First-principles data

1. Ti substituting for Co at the coincidence interface of Si-terminated CoSi2(111) with N-terminated WC-type TaN(0001), substituting for Co 0.6 Å from the interface plane, one solute atom per 0.86 nm², matched at 7:12 surface cells, rotated by 10.9°, TaN strained by -2.2% and -2.2%: r2SCAN meta-GGA (remark: not checked against measurements; an idealized interface, with no sites tried inside the TaN; a lower structure may exist; the clean interface may be only metastable; the solute relaxes over 1 Å off that site) segregation energy from its most stable form, off the lattice sites beside an empty Co site, in bulk CoSi2 (negative if bound) -2.68 eV
2. CoSi2(111) (Si-terminated)/β-Si3N4(0001) CSL interface with W in place of Co, 0.49 nm² of interface per solute atom, surface cell ratio 4:1, relative rotation 0°, residual Si3N4 strain -1.2% / -1.2%: RPBE (remark: not checked against measurements; an idealized interface, with no sites tried inside the Si3N4; depends on the coverage, as the cell is narrow) segregation energy from its most stable form, off the lattice sites beside an empty Co site, in bulk CoSi2 (negative if bound) (most stable site) -1.01 eV